PET-OMat-S (machine-learned potential) run on Hg₃Sc₆CdMg₂ [No. 65] finished: compression modulus = 64 GPa
SevenNet-0+D3(BJ) (machine-learned potential) run on Cu₂ScYO₂Te₂ [No. 99] finished: compression modulus = 81 GPa
HSE06 run on SnZnAuTi [No. 47] finished: shear sound speed (polycrystalline) = 2.227 km/s, Debye temperature (elastic) = 285.8 K
r²SCANh run on Ge4Se3S [Cm] finished: calculated lowest direct band-gap energy E_dir = 1.877 eV
r2SCAN run on Ba2PdAuP2 [Amm2] finished: DOS within ~0.4 eV of E_F = 0.272 states/eV per atom, largest normal-mode wavenumber at the simulation cell's Brillouin-zone center = 292.1 cm⁻¹
SevenNet-l3i5 (machine-learned potential) run on La₂Gd₂O₃N [No. 6] (remark: doubtful: the cell and its end members may not have kept one structure) finished: enthalpy of mixing ΔH_mix from the R-3m end members GdLaO₂ and GdLaN₂ = -36.61 meV per atom
PBEsol run on Mg₃CaSb₂N₆ [No. 1] finished: modulus of rigidity (Hill average) = 49.71 GPa, isotropic Young's modulus in the Voigt–Reuss–Hill (VRH) scheme = 129.8 GPa, Poisson's ratio (Hill) = 0.306, aggregate compressional wave velocity V_P = 6.462 km/s, shear sound speed (polycrystalline) = 3.416 km/s
OFR2 run on SnYLaSe [No. 160] finished: ΔH_f = -1.43 eV per atom
PBEsol run on Cr₅Ta₃ [No. 123] finished: compression modulus = 244 GPa
r2SCAN run on In₄O₅Te [No. 12] finished: mass per unit volume = 6.412 g cm⁻³, mean nearest-neighbour (NN) spacing = 2.148 Å, lattice parameter along the a axis = 13.26 Å, cell length b = 3.539 Å, lattice constant c = 7.978 Å, cell angle beta (conventional cell) = 112.6 °
HSE06 run on Cu4As [I4/m], -2.4% uniaxial strain along [110] finished: volume = 12.9 Å^3/atom
SevenNet-0+D3(BJ) (machine-learned potential) run on CdCu₂SiSe₂Te₂ [No. 5] finished: compression modulus = 57 GPa
PBEsol run on Sn₂Ge₃S₂Te₃ [No. 8], +0.5% uniaxial strain along [100] (remark: without LO-TO splitting) finished: ω_max(Γ) = 232 cm⁻¹
r²SCAN+D3(BJ) run on SrBa₂H₃O₃Br₃ [No. 146], -1% uniaxial strain along [11-20] finished: calculated lowest direct band-gap energy E_dir = 4.881 eV
LDA run on Ti6ZnAs2 [P-62m] finished: DOS within ~0.2 eV of E_F = 0.686 states/eV per atom
PBEsol run on Nb₃AgO₈ [No. 15] finished: hole eff. mass (directional harmonic avg.) = 2.148 m_0, modulus of rigidity (Hill average) = 43.00 GPa, isotropic Young's modulus in the Voigt–Reuss–Hill (VRH) scheme = 116.0 GPa, Poisson's ratio (Hill) = 0.349, aggregate compressional wave velocity V_P = 5.665 km/s